Computed values

With DFT (r2SCAN), we obtain for a Zn atom (bonded to 4 O; 3.56 Å from the defect) at an O vacancy (charge +2; the missing O was bonded to 1 Ga and 2 Zn; nearest metals Zn at 2.4 Å, Zn at 2.5 Å, Ga at 3.0 Å, Zn at 3.6 Å and Zn at 3.6 Å) in a-InGaZnO (In:Ga:Zn = 1:1:2) (remark: not checked against measurements; a learned potential made the glass; without the cell's charged background, about 0.2 eV higher per unit of positive charge; with the core hole its sign may differ) an initial-state chemical shift of the Zn 1s binding energy from its mean in the defect-free film of -0.06 eV and an initial-state chemical shift of the Zn 1s XPS binding energy from the same atom's defect-free value of 0.05 eV. Calculations on diethyl disulfide adsorbed on a-Si₃N₄ with 4.3 NH₂/nm² and 4.3 NH/nm² (slab cell with a surface area of 1.16 nm²) with transition-state theory on optB88-vdW//r2SCAN+rVV10 (remark: not checked against measurements; one patch of a glass that a learned potential made; the slab has a lower form) yield an Arrhenius Ea for molecular desorption at 250 °C of 0.76 eV, a common logarithm of k_des in s⁻¹ for the molecularly adsorbed species leaving intact at 150 °C of 7.9, a common logarithm of k_des in s⁻¹ for the molecularly adsorbed species leaving intact at 250 °C of 9.7, a common logarithm of k_des in s⁻¹ for the molecularly adsorbed species leaving intact at 350 °C of 10.9 and a common logarithm of k_des in s⁻¹ for the molecularly adsorbed species leaving intact at 450 °C of 11.7. With r2SCAN+rVV10, we obtain for the reaction [C4H10O3P]* + Mo(CO)6 → [C4H10O3P]Mo(CO)5* + CO at a full inhibitor layer of butylphosphonic acid (bound by BuPO3H2 → PC4H10O3* + ½ H2; 5.4 per nm²), less one molecule per cell, on clean W(110) (slab cell with a surface area of 1.48 nm²) (remark: not checked against measurements; a higher saddle may lie on the way; from a constrained structure, not a true saddle; the reference layer relaxed to a lower form) a transition-state level, with the zero of energy at the separated reactants of 1.46 eV and a barrier height measured from the adsorbed state of 2.00 eV. With DFT (r2SCAN), we obtain for an O atom (bonded to 2 In and 1 Ga; 3.34 Å from the defect) at interstitial H (charge -1; as a hydroxyl; nearest metals Ga at 2.4 Å, Zn at 2.5 Å, Ga at 2.7 Å, In at 2.9 Å and Zn at 3.0 Å) in InGaZnO₄ (amorphous, low density, 5.53 g/cm³) (remark: not checked against measurements; a learned potential made the glass; metals trap two of the electrons, and in HSE06 such forms are almost never as stable as charge +1; includes a lasting rearrangement of the glass; without the cell's charged background, about 0.2 eV higher per unit of positive charge; with the core hole its sign may differ) an initial-state chemical shift of the O 1s binding energy from its mean in the defect-free film of -0.55 eV and an initial-state chemical shift of the O 1s XPS binding energy from the same atom's defect-free value of 0.01 eV. With r2SCAN+rVV10, we obtain for P substituting for Si at the coincidence interface of Si-terminated CoSi2(111) with two sheets of graphene (substituting on the most compressed Si site, one solute atom per 1.10 nm², matched at 3:7 surface cells, rotated by 10.9°, graphene strained by 0.1% and 0.1%) (remark: not checked against measurements; an idealized interface, with no sites tried inside the graphene) an energy change on moving the solute from a substitutional site in bulk CoSi₂ to the segregation site of -0.05 eV. Calculations on the reaction [C5H9O2]* + Hf(NMe2)4 → NMe2* + [C5H9O2]Hf(NMe2)3 (Hf(NMe2)4 = tetrakis(dimethylamido)hafnium) at a full inhibitor layer of pivalic acid (bound by tBuCOOH + OH* → C5H9O2* + H2O; 2.8 per nm²), less one molecule per cell, on amorphous SiO₂ with 4.1 OH/nm² (slab cell with a surface area of 1.45 nm²) with ωB97M-V//r2SCAN+rVV10 (remark: not checked against measurements; an unconfirmed saddle; one patch of a glass that a learned potential made; the slab has a lower form) yield a transition-state level, with the zero of energy at the separated reactants of -0.06 eV and a barrier height measured from the adsorbed state of 1.02 eV. Calculations on gaseous IrO(OH) (name: hydroxooxoiridium) with CCSD(T)//ωB97X-D3(BJ) (remark: not checked against measurements) yield a first vertical ionization energy of 9.72 eV, an adiabatic ionization energy of 9.75 eV, a vertical electron affinity EA_v of 1.16 eV, an AEA of 1.88 eV and an anion vertical detachment energy of 2.18 eV. Calculations on the reaction Ni(Me-amd)* → Ni(CH3NC(CH2)NCH3)* + H* on Si-terminated NiSi2(111) (Me-amd: N,N'-dimethylacetamidinate) with rev-vdW-DF2 (remark: this method missed its lab check) yield an activation energy from the adsorbed reactant of 1.49 eV.